DFT results

α-cristobalite SiO2(101) with 4.9 single silanols per nm², band of the wag of NH2 bonded to Hf (one mode per cell) at the reacting site after the step O-HfI3* + NH3 → O-HfI2(NH2)* + HI (earlier: HfI4 binds at O-H and loses I as HI), 1.6 nm² cell / GGA-PBEsol (remark: not checked against measurements; another conformer than in r2SCAN+rVV10; the product may have lower forms; less sure, as it couples to atoms that were held) / infrared intensity per cell for polarization perpendicular to the surface: 26 km/mol